1. a-InGaZnO4 (cooling rate 3 K/ps), O atom (bonded to 2 In and 2 Zn at 2.09 to 2.13 Å), quenched, defect-free, sample ID 8: r2SCAN with semicore states (remark: such values missed their lab check; a learned potential made the glass) quadrupole coupling C_Q of ¹⁷O 3.73 MHz